Computed values

compound & system & functional & d_min(Cu-Al) at the Cu solute [Å] & d_min(Cu-Ru) at the Cu solute [Å] & net Bader charge of the Cu solute [e] & Hirshfeld magnetic moment of the Cu solute [μB] & Cu solute Voronoi volume [Å³] \\
\hline
Σ5 (310)[001] symmetric tilt coincidence-site-lattice boundary in CsCl-type RuAl with Cu occupying the Ru site & most stable site, one solute atom per 0.84 nm² & DFT (r2SCAN) & 2.36 & 2.54 & -0.35 & 0.00 & 15.8 \\